crystal; case; method; remark; ¹⁷O quadrupole coupling constant (C_Q) [MHz]; η_Q
low-density non-crystalline InGaZnO4 (mass density 5.53 g/cm³); O atom (bonded to 3 Ga at 1.85 to 1.93 Å), non-defective cell, melt-quench realization 3; r2SCAN; "such values missed their lab check; a learned potential made the glass"; 5.99; 0.31